PbMg2O4 (space group P4122), compare: structure / LDA against the same structure relaxed again / LDA energy relative to the lower-energy structure reported for its trial: 20 meV/atom